DFT results

We ran r²SCAN with spin–orbit coupling on C9H11NOS [P-1] and found that its valence-band spin splitting Δv is 0.00 meV, its α (VB spin splitting) is 0.00 eV Å, its CB spin splitting is 0.00 meV and its CB spin-splitting coefficient α is 0.00 eV Å.
When BaMoTeO5F2 [P21/c] is calculated with r²SCAN with spin–orbit coupling, the valence-band spin splitting Δv is 0.00 meV, the α (VB spin splitting) is 0.00 eV Å, the CB spin splitting is 0.00 meV and the CB spin-splitting coefficient α is 0.00 eV Å.
We ran r²SCAN with spin–orbit coupling on Ca2TeO5 [C2/c] and found that its valence-band spin splitting Δv is 0.00 meV, its α (VB spin splitting) is 0.00 eV Å, its CB spin splitting is 0.00 meV and its CB spin-splitting coefficient α is 0.00 eV Å.
We ran r²SCAN with spin–orbit coupling on RbAgPtCl6 [P312] and found that its valence-band spin splitting Δv is 5 meV and its CB spin splitting is 4 meV.
When TlZrS2F [P21/m] is calculated with r²SCAN with spin–orbit coupling, the valence-band spin splitting Δv is 0.00 meV, the α (VB spin splitting) is 0.00 eV Å, the CB spin splitting is 0.00 meV and the CB spin-splitting coefficient α is 0.00 eV Å.
When NaBiSi2O6 [C2/c] is calculated with r²SCAN with spin–orbit coupling, the valence-band spin splitting Δv is 0.00 meV, the α (VB spin splitting) is 0.00 eV Å, the CB spin splitting is 0.00 meV and the CB spin-splitting coefficient α is 0.00 eV Å.
When Zn4(P2S6)3 [C2/m] is calculated with r²SCAN with spin–orbit coupling, the valence-band spin splitting Δv is 0.00 meV, the α (VB spin splitting) is 0.00 eV Å, the CB spin splitting is 0.00 meV and the CB spin-splitting coefficient α is 0.00 eV Å.
We ran r²SCAN with spin–orbit coupling on Na3Li2AlSi2O8 [Cmce] and found that its valence-band spin splitting Δv is 0.00 meV, its α (VB spin splitting) is 0.00 eV Å, its CB spin splitting is 0.00 meV and its CB spin-splitting coefficient α is 0.00 eV Å.
When C8H10N4O4S [P-1] is calculated with r²SCAN with spin–orbit coupling, the valence-band spin splitting Δv is 0.00 meV, the α (VB spin splitting) is 0.00 eV Å, the CB spin splitting is 0.00 meV and the CB spin-splitting coefficient α is 0.00 eV Å.
When Al2SnO4 [Ama2] is calculated with r²SCAN with spin–orbit coupling, the valence-band spin splitting Δv is 0.00 meV, the CB spin splitting is 0.00 meV and the CB spin-splitting coefficient α is 0.06 eV Å.
We ran r²SCAN with spin–orbit coupling on Ag2SnSe3 [Cmc21] and found that its valence-band spin splitting Δv is 41 meV, its α (VB spin splitting) is 1.6 eV Å, its CB spin splitting is 7 meV and its CB spin-splitting coefficient α is 0.70 eV Å.
When YBi15O24 [Pm] is calculated with r²SCAN with spin–orbit coupling, the valence-band spin splitting Δv is 0.00 meV, the CB spin splitting is 0.00 meV and the CB spin-splitting coefficient α is 0.11 eV Å.
When Cu3Ga3Te4Se2 [C2] is calculated with r²SCAN with spin–orbit coupling, the valence-band spin splitting Δv is 2 meV, the α (VB spin splitting) is 0.21 eV Å, the CB spin splitting is 5 meV and the CB spin-splitting coefficient α is 0.48 eV Å.
When CaAl12Si4O27 [P-3] is calculated with r²SCAN with spin–orbit coupling, the valence-band spin splitting Δv is 0.00 meV, the α (VB spin splitting) is 0.00 eV Å, the CB spin splitting is 0.00 meV and the CB spin-splitting coefficient α is 0.00 eV Å.
We ran r²SCAN with spin–orbit coupling on RuPS [P21/c] and found that its valence-band spin splitting Δv is 0.00 meV, its α (VB spin splitting) is 0.00 eV Å, its CB spin splitting is 0.00 meV and its CB spin-splitting coefficient α is 0.00 eV Å.
When LiAlB2O5 [C2/c] is calculated with r²SCAN with spin–orbit coupling, the valence-band spin splitting Δv is 0.00 meV, the α (VB spin splitting) is 0.00 eV Å, the CB spin splitting is 0.00 meV and the CB spin-splitting coefficient α is 0.00 eV Å.